Compound	Space group	Case	Functional	Result
HfSn2S5Se	Cm	-4.5% uniaxial strain along [001]	r2SCAN+D3(BJ)	E(ε) − E(0) 5.689 meV atom⁻¹; longitudinal stress in uniaxial tension (+) or compression (−) -1.913 GPa
ordered W0.5Mo0.5O3	R3m	+1% uniaxial strain along [0001]	AM05	E(ε) − E(0) 0.507 meV atom⁻¹; longitudinal stress in uniaxial tension (+) or compression (−) 1.441 GPa
ordered InP0.75Sb0.25	Amm2	+0.75% biaxial strain in the (100) plane	r2SCAN+D4	E(ε) − E(0) 1.082 meV atom⁻¹; avg. in-plane stress (+ = tension) 0.843 GPa
ferroelectric lithium tantalate	R3c	+1.6% biaxial strain in the (10-10) plane	r²SCAN	E(ε) − E(0) 5.019 meV atom⁻¹; avg. in-plane stress (+ = tension) 4.679 GPa
Sn2Pt2S7Te	Cm	+1.8% shear strain between [001] and [010]	r²SCAN	E(ε) − E(0) 0.538 meV atom⁻¹; stress in shear 0.411 GPa
ordered Sr0.5Ca0.5O2	C2	+3% biaxial strain in the (001) plane	PET-OMat-S (machine-learned potential)	E(ε) − E(0) 9.907 meV atom⁻¹; avg. in-plane stress (+ = tension) 3.571 GPa
Mg6SO3Se2	P1	+3% biaxial strain in the (100) plane, other dimensions held	GGA-PBEsol	E(ε) − E(0) 15.76 meV atom⁻¹; avg. in-plane stress (+ = tension) 4.603 GPa
B4AlSb3As2	Imm2	+2.25% uniaxial strain along [001], other dimensions held	PET-MAD-S 1.6 (machine-learned potential)	E(ε) − E(0) 4.648 meV atom⁻¹; longitudinal stress in uniaxial tension (+) or compression (−) 3.665 GPa